With LDA (VWN), we obtain for Al3CoRh2 (space group No. 123) a DOS near EF (about ±0.2 eV) of 0.336 states/eV per atom and a maximum atom-resolved spin moment of 0.000 μB. With MACE-MPA-0 (machine-learned potential), we obtain for BAl6As6Sb (space group No. 160) a bulk modulus B0 of 77 GPa.